When ordered PbSe0.375S0.125Te0.5 (space group I4/mmm, #139) is calculated with DFT (LDA) (remark: doubtful: it includes the strain energy of another functional's geometry), the mixing enthalpy with respect to P4/mmm Pb2SeTe and P4/mmm Pb2STe is -0.637 meV/atom.